Simulation summary

Ca4LiSn2 (R-3m) by PET-OMat-S (machine-learned potential) -> G_H 20.93 GPa, Young's modulus E in the Hill approximation 51.24 GPa, stiffness matrix element C11 59.13 GPa, stiffness matrix element C12 20.82 GPa, stiffness matrix element C13 13.70 GPa, stiffness matrix element C33 63.70 GPa
Hg3BeTe4 (R3m) by DFT-r2SCAN -> G_H 15.39 GPa, Young's modulus E in the Hill approximation 41.26 GPa, stiffness matrix element C11 61.74 GPa, stiffness matrix element C12 31.71 GPa, stiffness matrix element C13 29.85 GPa, stiffness matrix element C33 83.34 GPa
Cs2CdF4 (I4/mmm), cell parameters taken from Cs2MnF4 by DFT-PBEsol -> G_H 15.47 GPa, Young's modulus E in the Hill approximation 42.64 GPa, stiffness matrix element C11 109.8 GPa, stiffness matrix element C12 37.70 GPa, stiffness matrix element C13 35.88 GPa, stiffness matrix element C33 87.67 GPa
SrAu4Sn (F-43m) by PET-OMat-S (machine-learned potential) -> G_H 14.06 GPa, Young's modulus E in the Hill approximation 39.77 GPa, stiffness matrix element C11 90.03 GPa, stiffness matrix element C12 70.44 GPa, stiffness matrix element C44 17.92 GPa, Poisson's ratio (Voigt–Reuss–Hill average) 0.414
In3Ga3Se4Te2 (Cm) by PET-MAD-S 1.6+D3(BJ) (machine-learned potential) -> G_H 16.29 GPa, Young's modulus E in the Hill approximation 40.93 GPa, Poisson's ratio (Voigt–Reuss–Hill average) 0.257
ordered CaMg0.5Zn1.5Ag2 (P-4m2) by PET-MAD-S 1.6 (machine-learned potential) -> G_H 10.01 GPa, Young's modulus E in the Hill approximation 28.26 GPa, stiffness matrix element C11 53.25 GPa, stiffness matrix element C12 51.47 GPa, stiffness matrix element C13 51.11 GPa, stiffness matrix element C33 78.98 GPa
ordered In0.5Ga0.25Al0.25P (P3m1) by GFN1-xTB (tight binding) -> G_H 29.97 GPa, Young's modulus E in the Hill approximation 78.71 GPa, stiffness matrix element C11 110.2 GPa, stiffness matrix element C12 50.53 GPa, stiffness matrix element C13 42.11 GPa, stiffness matrix element C33 144.4 GPa
GaSnO3 (P-31m) by SevenNet-0 (machine-learned potential) -> G_H 22.69 GPa, Young's modulus E in the Hill approximation 62.55 GPa, stiffness matrix element C11 175.8 GPa, stiffness matrix element C12 78.53 GPa, stiffness matrix element C13 42.42 GPa, stiffness matrix element C33 119.2 GPa